p(2×2)-O/Ir(111) (0.25 ML, fcc hollow), surface Ir atom (bonded to 9 Ir, and to P of the adsorbate; 1.0 Å below the adsorbate-free surface's top heavy atom) beside intact adsorbed PCl3, areal coverage of 0.98 per square nanometer | RPBE ΔSCF on r²SCAN+rVV10 geometries (remark: its lab check passed, but had no case like this; at best metastable, as a reacted form is lower) | core-level Ir 4f7/2 binding energy (from the Fermi level, calibrated to one measured line): 60.66 eV | core-level Ir 4f7/2 binding-energy shift (relative to the substrate's own line): -0.15 eV
α-cristobalite SiO2(101) with 4.9 single silanols per nm², Ir atom (in a molecule with no bond to the surface; bonded to 9 C) of intact adsorbed (1,3-cyclohexadiene)(methylcyclopentadienyl)iridium, coverage 0.61 per nm² | r²SCAN ΔSCF on r²SCAN+rVV10 geometries (remark: its lab check passed, but had no case like this; its calibration, in a metal, may not carry over; less sure for a transition metal in a compound) | core-level Ir 4f7/2 binding energy (from the vacuum level of the adsorbate-free surface, calibrated to one measured line): 66.78 eV
bare Cu(111), Ir atom (bonded to 5 C, and to 4 Cu of the surface) of intact adsorbed (1,3-cyclohexadiene)(methylcyclopentadienyl)iridium, coverage 0.67 per nm² | r²SCAN ΔSCF on r²SCAN+rVV10 geometries (remark: its lab check passed, but had no case like this; partly dissociated, with a bond stretched by over 18%; its calibration, in a metal, may not carry over; less sure for a transition metal in a compound) | core-level Ir 4f7/2 binding energy (from the Fermi level, calibrated to one measured line): 60.64 eV